* NbGe (P2<sub>1</sub>3): DFT-r2SCAN 1D u<sub>rms</sub>(Nb) at 0 K 0.034 Å, 1D u<sub>rms</sub>(Ge) at 0 K 0.040 Å
* InGeF<sub>7</sub> (P2<sub>1</sub>): DFT-r2SCAN (remark: signs depend on the cell's orientation) d<sub>34</sub> 0.1 pC/N, d<sub>36</sub> 2.7 pC/N
* anti-bixbyite Ca<sub>3</sub>N<sub>2</sub>: DFT-r2SCAN max. polar LO freq. 518 cm^-1
* Zn<sub>2</sub>InPN<sub>4</sub> (Pmn2<sub>1</sub>): DFT-r2SCAN lattice dilation term of the bandgap temperature coefficient at 300 K -0.08 meV/K, band gap shift due to zero-point lattice expansion -42 meV, ΔE<sub>g</sub>(300 K) from thermal expansion (incl. zero-point) -53 meV
* BaLa<sub>2</sub>ZnS<sub>5</sub> (I4/mcm): DFT-r2SCAN root mean square atomic displacement (Ba, ∥ c, 298 K) 0.113 Å, Ba RMS displacement ⊥ c at 298 K 0.113 Å, root mean square atomic displacement (La, ∥ c, 298 K) 0.093 Å, La RMS displacement ⊥ c at 298 K 0.084 Å, root mean square atomic displacement (Zn, ∥ c, 298 K) 0.079 Å, Zn RMS displacement ⊥ c at 298 K 0.103 Å
* ordered Ga<sub>0.5</sub>Al<sub>0.5</sub>Sb<sub>0.5</sub>As<sub>0.5</sub> (R3m): r2SCAN+rVV10 (remark: without LO-TO splitting) highest Γ-point phonon frequency 364 cm^-1
* zinc-blende InP (F-43m): r2SCAN+rVV10 phonon free energy at 50 K 38 meV per atom, phonon free energy at 100 K 34 meV per atom, phonon free energy at 200 K 16 meV per atom, phonon free energy at 298 K -13 meV per atom, phonon free energy at 600 K -140 meV per atom, phonon free energy at 1000 K -368 meV per atom
* Rb<sub>2</sub>KNi<sub>2</sub>F<sub>7</sub> (I4/mmm): r2SCAN+U root mean square atomic displacement (F, ∥ c, 298 K) 0.108 Å, F RMS displacement ⊥ c at 298 K 0.110 Å
* ZnIn<sub>2</sub>SnAs<sub>4</sub> (I-42m), electrons in the conduction band: HSE06 + SOC absolute Seebeck coefficient S(T = 900 K) at doping level N = 1e+18 cm⁻³ -229 uV/K, absolute Seebeck coefficient S(T = 900 K) at doping level N = 1e+19 cm⁻³ -110 uV/K
* HfZr<sub>2</sub>Ni<sub>4</sub>Sb<sub>4</sub> (I-42m): DFT-r2SCAN root mean square atomic displacement (Sb, ∥ c, 298 K) 0.069 Å, Sb RMS displacement ⊥ c at 298 K 0.069 Å
* CuPt<sub>2</sub>S<sub>4</sub> (P2/m), electrons in the conduction band: HSE06 + SOC absolute Seebeck coefficient S(T = 900 K) at doping level N = 1e+18 cm⁻³ -560 uV/K, absolute Seebeck coefficient S(T = 900 K) at doping level N = 1e+19 cm⁻³ -469 uV/K, absolute Seebeck coefficient S(T = 900 K) at doping level N = 1e+20 cm⁻³ -286 uV/K, absolute Seebeck coefficient S(T = 900 K) at doping level N = 1e+21 cm⁻³ -136 uV/K
* Sr<sub>2</sub>F<sub>5</sub> (Ibam): DFT-r2SCAN (remark: has imaginary modes; without LO-TO splitting) highest Γ-point phonon frequency 328 cm^-1
* Ba2Bi2O5 (P4/mmm), electrons: r2SCAN + SOC (remark: The undoped crystal's own electrons and holes change the coefficient by 10 μV/K or more up to 10²⁰ per cm³ at 300 K, up to 10²⁰ at 600 K and up to 10²¹ at 900 K, and the second set's often at heavier doping and lower temperature too. Those values hang on the overlap, and on giving electrons and holes the same relaxation time. r2SCAN can close a real gap. HSE06 gives these bands no gap) absolute Seebeck coefficient S(T = 600 K) at doping level N = 1e+18 cm⁻³ -26 uV/K, absolute Seebeck coefficient S(T = 600 K) at doping level N = 1e+19 cm⁻³ -26 uV/K, absolute Seebeck coefficient S(T = 600 K) at doping level N = 1e+20 cm⁻³ -29 uV/K, absolute Seebeck coefficient S(T = 600 K) at doping level N = 1e+21 cm⁻³ -34 uV/K
* LiTaO<sub>2</sub> (P6<sub>3</sub>/mmc), hole-type charge carriers: HSE06 + SOC absolute Seebeck coefficient S(T = 900 K) at doping level N = 1e+18 cm⁻³ 603 uV/K, absolute Seebeck coefficient S(T = 900 K) at doping level N = 1e+19 cm⁻³ 406 uV/K, absolute Seebeck coefficient S(T = 900 K) at doping level N = 1e+20 cm⁻³ 218 uV/K, absolute Seebeck coefficient S(T = 900 K) at doping level N = 1e+21 cm⁻³ 102 uV/K
* K<sub>2</sub>CdSb(SH)S<sub>3</sub> (P-1): r2SCAN+rVV10 1D u<sub>rms</sub>(K) at 0 K 0.069 Å, 1D u<sub>rms</sub>(Cd) at 0 K 0.047 Å, 1D u<sub>rms</sub>(Sb) at 0 K 0.043 Å, 1D u<sub>rms</sub>(H) at 0 K 0.182 Å, 1D u<sub>rms</sub>(S) at 0 K 0.063 Å
* Ca<sub>2</sub>YSbO<sub>6</sub> (R-3): DFT-r2SCAN vibrational frequency with the highest IR intensity 381 cm^-1, intensity of the strongest infrared line 2532 km/mol, total integrated IR intensity 7957 km/mol, max. polar LO freq. 730 cm^-1